First-principles data

formula & space group & case & method & remark & result \\
\hline
MgLu2O4 & Fd-3m & - & PBEsol & without LO-TO splitting & highest zone-center phonon 573 cm-1 \\
monoclinic CoSi$_2$Zr$_2$ & C2/m & -3% uniaxial deformation along [100] & HSE06 & - & calculated band gap 0.00 eV \\
orthorhombic Ga$_2$SSe$_2$ & Imm2 & - & vdW-DF3-opt1 & - & calculated band gap 1.17 eV \\
tetragonal ordered Pt$_3$In$_{0.5}$Al$_{0.5}$ & P4/mmm & - & PBEsol & - & density of states within about 0.2 eV of the Fermi level 0.714 states/eV per atom; shear modulus (Hill average) 82.66 GPa; Young's modulus (Hill average) 222.3 GPa; elastic constant C11 314.3 GPa; elastic constant C12 208.6 GPa; elastic constant C13 195.8 GPa \\
trigonal Ge$_{12}$PbSi$_3$ & P3m1 & - & PET-OMAD-S (machine-learned potential) & - & lowest optical phonon at the zone centre (negative if imaginary) 23.52 cm⁻¹ \\
rutile hafnium oxide & - & - & r2SCAN & - & highest zone-centre vibration of the computed cell 813.1 cm⁻¹ \\
cubic Ca$_4$Ni & Pm$\bar{3}$m & - & r2SCAN-L & - & density of states within about 0.2 eV of the Fermi level 0.716 states/eV per atom \\
hexagonal Cu$_2$Sn$_2$YZr & P$\bar{6}$m2 & - & PET-MAD-S 1.6 (machine-learned potential) & - & formation energy -0.53 eV/atom \\